{"formula": "rhombohedral Cu37In3Ga6Si6", "sg": "R3m, rhombohedral", "case": "(11-20) face", "xc": "r2SCAN", "E_vac − E_F [eV]": 4.70}
{"formula": "orthorhombic Tm3S4", "sg": "Cmmm, orthorhombic", "xc": "linear response in r2SCAN", "electron-phonon interaction constant λ": 0.26}
{"formula": "Li2MgSi", "sg": "F-43m", "xc": "r2SCAN", "modulus of rigidity [GPa]": 40, "tensile modulus [GPa]": 94}
{"formula": "orthorhombic Na2W2O7", "sg": "Cmce, orthorhombic", "xc": "r2SCAN, of the electrons alone, at long wavelengths", "Δn": 0.200, "index of refraction": 1.759}
{"formula": "rhombohedral Li12B4O3N", "sg": "R3m, rhombohedral", "case": "NSP calculation", "xc": "r2SCAN", "ρ_calc [g/cm³]": 1.65, "E_coh per atom [eV/atom]": 3.77, "density of states at the Fermi energy [per eV per atom]": 0.167}
{"formula": "CoGe2", "sg": "Cmce", "xc": "r2SCAN", "cell volume per atom [Å^3/atom]": 14.1}
{"formula": "HgZn2Al2", "sg": "Immm", "xc": "optB86b-vdW", "E_f [eV/atom]": 0.08}
{"formula": "monoclinic Co2TiO6", "sg": "P2_1/c, monoclinic", "case": "(010) face", "xc": "r2SCAN", "E_surf [J m⁻²]": 1.17}
{"formula": "AuCdIn", "sg": "R-3m", "xc": "r2SCAN", "area-averaged γ of the equilibrium crystal shape (ECS) [J m⁻²]": 0.72, "fraction of the Wulff shape covered by the predominant {hkl} family [%]": 21, "equilibrium crystal shape (ECS) flatness": 1.02, "equilibrium crystal shape (ECS) elongation": 1, "sphericity of the Wulff shape": 0.96, "ΔE_f (5 nm particle) [eV/atom]": -0.137}
{"formula": "monoclinic K8Bi3Ta5O24", "sg": "C2/m, monoclinic", "xc": "G0W0 from r2SCAN", "electron complexity factor (G0W0)": 1, "G₀W₀ conduction-band effective mass in the light-mass direction [m0]": 0.45, "G0W0 electron effective mass along the heaviest direction [m0]": 1.03, "assured electron complexity factor (G0W0)": 1, "assured G0W0 electron DOS effective mass [m0]": 0.58}
{"formula": "rocksalt SnSe", "sg": "Fm-3m, cubic", "xc": "HSE06 with spin-orbit coupling", "HSE06 direct–fundamental gap difference including SOC [eV]": 0.00, "HSE06 energy gap without minus with spin-orbit interaction [eV]": -0.20}
{"formula": "trigonal Pd2SnS6", "sg": "P-3m1, trigonal", "xc": "HSE06", "theoretical band-gap energy [eV]": 1.12}